DFT results

Mo (Im-3m), ordered alloy with Ag substituting for 1 of 16 Mo atoms, Mo<sub>15</sub>Ag (Pm-3m), neutral cell, [100] uniaxial tension with lateral and shear stresses relaxed by DFT-r2SCAN -> true axial stress σ<sub>t</sub> under 1% tensile strain 3.16 GPa, true axial stress σ<sub>t</sub> under 2.5% tensile strain 7.52 GPa, true axial stress σ<sub>t</sub> under 5% tensile strain 13.8 GPa, true axial stress σ<sub>t</sub> under 7.5% tensile strain 18.9 GPa, true axial stress σ<sub>t</sub> under 10% tensile strain 22.3 GPa, true axial stress σ<sub>t</sub> under 11.2% tensile strain 23.1 GPa